Simulation summary

When a Fe-for-Ga substitution paired with a N vacancy defect in hexagonal GaN (charge 0, spin 2, about Cs symmetry, nucleus: Ga with 4 N at 1.91 to 1.96 Å, 3.21 Å from the atom with the most spin, mean of 2 alike) is calculated with HSE06 (remark: the isotropic part lacks core polarization), the isotropic ⁶⁹Ga hyperfine coupling a is 4.66 MHz and the axial ⁶⁹Ga hyperfine coupling b (A∥ = a + 2b) is 0.70 MHz.